[SevenNet-0 (machine-learned potential)] AlGa2InO6 (Cm): incompressibility = 145 GPa
[PBEsol] Ag2LiSbTe4 (I-42m): incompressibility = 32 GPa
[PET-OMat-S (machine-learned potential)] PbSeSn4Te4 (Cm): incompressibility = 28 GPa
[SevenNet-0+D3(BJ) (machine-learned potential)] Cd3PbS3Se (Cm): incompressibility = 46 GPa
[HSE06] Sc2RuPd (P4/mmm): incompressibility = 136 GPa
[PET-OMAD-S (machine-learned potential)] ScTi2Nb3Mo3Ga3 (Cmm2): incompressibility = 148 GPa
[PET-OMAD-S (machine-learned potential)] MgO4Sc2 (Imma): incompressibility = 154 GPa
[PET-OMat-S (machine-learned potential)] Hf5Ni3 (P4/mmm): incompressibility = 130 GPa
[rVV10] VMoSe2Te2 (P-6m2): incompressibility = 39 GPa
[r2SCAN] Ga2MgN4Sn (I-42m): incompressibility = 163 GPa
[PBEsol] GaNZr2 (R-3m): incompressibility = 153 GPa
[MACE-MPA-0 (machine-learned potential)] AsBSi2 (I-42d): incompressibility = 79 GPa